In5Ru4La9 (I4/mmm) was studied in HISS, where its DOS within ~0.4 eV of EF equals 0.461 states/eV per atom.
A substitutional Ga impurity at the Pt site (10-fold site) in Al21Pt8 (I41/a) (1 of 16 replaced) was studied in PBEsol, where its DOS within ~0.4 eV of EF equals 0.228 states/eV per atom.